Computed values

With HSEsol+SOC, we obtain for the (11-20) surface of Rb2LiIrH6 in P-3m1 (11.8 Å film) a calculated VBM–CBM gap of 3.1 eV.
With GGA-PBEsol, we obtain for the Ti2PBi(11-20) surface in P6_3/mmc (5.4 Å film) a calculated VBM–CBM gap of 0.0 eV.